product complex of the gas-phase ligand exchange SiH3N(CH3)2 + Al(C2H5)3 → SiH2(CH2CH3)(N(CH3)2) + AlH(C2H5)2, multiplicity: singlet | ωB97X-D3(BJ) | aluminum–hydrogen distance for the bond that the reaction forms: 1.61 Å | Al-H Mayer bond order (bond formed by the reaction): 0.97